Simulation summary

B₁₂Co₂Cr₂LiV₂ (Immm) was studied in r²SCAN, where its average volume per atom equals 7.7 Å³/atom.